optB88-vdW run on WMo2Ge6 (Immm), (010) surface, 16.4 Å film (remark: doubtful: it includes the strain energy of another functional's geometry) finished: E_surf = 1.35 J m-2
optB88-vdW run on VMoC (No. 156), (112̄0)-oriented surface, film 7.4 angstroms in thickness (remark: doubtful: it includes the strain energy of another functional's geometry) finished: E_surf = 3.55 J m-2
LDA run on CsKPdH2 (I4mm), (110) surface, 12.0 Å film (remark: doubtful: it includes the strain energy of another functional's geometry) finished: E_surf = 0.23 J m-2
HSE06 run on MgNi₂Si₂ (No. 139), (100)-oriented surface, film 5.7 angstroms in thickness (remark: doubtful: it includes the strain energy of another functional's geometry) finished: E_surf = 1.42 J m-2
HISS run on Mn₃Ga₂Al₂ (No. 12), (100)-oriented surface, film 8.1 angstroms in thickness (remark: doubtful: it includes the strain energy of another functional's geometry) finished: E_surf = 1.24 J m-2
HSE06 run on RhCu₂In (No. 119), (100)-oriented surface, film 3.9 angstroms in thickness (remark: doubtful: it includes the strain energy of another functional's geometry) finished: E_surf = 1.36 J m-2
r²SCAN run on Rb2UO4 (I4/mmm), (100) surface, 8.7 Å film finished: E_surf = 0.59 J m-2
GGA-PBEsol run on NiV₂S₄ (No. 12), (010)-oriented surface, film 7.9 angstroms in thickness finished: E_surf = 0.85 J m-2
mBEEF run on NiTe (nickel(II) telluride) (No. 87), (100)-oriented surface, film 13.6 angstroms in thickness (remark: doubtful: it includes the strain energy of another functional's geometry) finished: E_surf = 0.53 J m-2
r2SCAN+SOC run on ZrAuIn (No. 194), (112̄0)-oriented surface, film 4.8 angstroms in thickness (remark: doubtful: it includes the strain energy of another functional's geometry) finished: E_surf = 1.31 J m-2
HSE06 run on Ba3Ag2Sn2 (C2/m), (010) surface, 9.9 Å film (remark: doubtful: it includes the strain energy of another functional's geometry) finished: E_surf = 0.58 J m-2
r2SCAN+D3(BJ)+SOC run on CeCu₂Si₂ (No. 139), (100)-oriented surface, film 6.0 angstroms in thickness (remark: doubtful: it includes the strain energy of another functional's geometry) finished: E_surf = 2.06 J m-2